Q: What does vdW-DF-cx give for V3Mo5N8 [P-6m2, No. 187]?
A: The electronic density of states near the Fermi level (within about 0.4 eV) is 0.437 states/eV per atom.

Q: What does optPBE-vdW give for K2AuBr4 [P4/mmm, No. 123]?
A: The electronic density of states near the Fermi level (within about 0.4 eV) is 0.307 states/eV per atom.

Task: estimate the r²SCAN result for Ti2RuRh [Fm-3m].
Answer: electronic density of states near the Fermi level (within about 0.4 eV) 0.901 states/eV per atom

Task: estimate the GGA-PBEsol result for a neutral Mo vacancy (next to 8 Mo) in Mo8Ru [I4/mmm] (27-atom cell).
Answer: electronic density of states near the Fermi level (within about 0.4 eV) 0.826 states/eV per atom

Q: What does LDA give for a neutral C vacancy (next to 2 Ti and 4 V) in TiVC [I-4m2] (30-atom cell) (remark: doubtful: the average over energy may be far from the value at the Fermi level itself, and can even change the other way)?
A: The electronic density of states near the Fermi level (within about 0.4 eV) is 0.717 states/eV per atom.

Q: What does r2SCAN+rVV10 give for a neutral Si vacancy (site 2 of 5) in GeSi8C3 [Pmm2] (48-atom cell)?
A: The electronic density of states near the Fermi level (within about 0.4 eV) is 0.160 states/eV per atom.

Q: What does r²SCAN give for ZrMoO4 [Cmmm, No. 65]?
A: The electronic density of states near the Fermi level (within about 0.4 eV) is 0.273 states/eV per atom, the spin polarisation in the vicinity of the Fermi level is 99.95 % and the maximum local spin moment is 1.325 μ_B.

Task: estimate the v2-sregTM result for a neutral O interstitial in WIr3 [Pm-3m] (32-atom cell).
Answer: electronic density of states near the Fermi level (within about 0.4 eV) 0.698 states/eV per atom

Task: estimate the MS-B86bl result for a neutral nickel-on-zirconium antisite (Ni_Zr) in HfZrNi4 [F-43m, No. 216] (24-atom cell).
Answer: electronic density of states near the Fermi level (within about 0.4 eV) 0.779 states/eV per atom

Task: estimate the r²SCAN result for marcasite-type NiSe2 [Pnnm].
Answer: electronic density of states near the Fermi level (within about 0.4 eV) 0.645 states/eV per atom

Task: estimate the GGA-PBEsol result for a neutral Zn vacancy in Ta2MoZn [P4/mmm] (32-atom cell).
Answer: electronic density of states near the Fermi level (within about 0.4 eV) 0.556 states/eV per atom

Q: What does r²SCAN give for MnSe (manganese selenide) [P6_3/mmc, No. 194] (remark: not the ground state)?
A: The electronic density of states near the Fermi level (within about 0.4 eV) is 0.462 states/eV per atom, the spin polarisation in the vicinity of the Fermi level is 24.57 % and the maximum local spin moment is 4.060 μ_B.

Task: estimate the vdW-DF-cx result for Sc2Ir [Fd-3m, No. 227].
Answer: electronic density of states near the Fermi level (within about 0.4 eV) 0.804 states/eV per atom

Task: estimate the r²SCAN result for PdCu6 [P4/mmm, No. 123].
Answer: electronic density of states near the Fermi level (within about 0.4 eV) 0.287 states/eV per atom

Task: estimate the r²SCAN result for Zr5Al4 [P6_3/mcm, No. 193].
Answer: electronic density of states near the Fermi level (within about 0.4 eV) 0.790 states/eV per atom

Task: estimate the r²SCAN result for Ca2La2Ir [P2/m].
Answer: electronic density of states near the Fermi level (within about 0.4 eV) 0.882 states/eV per atom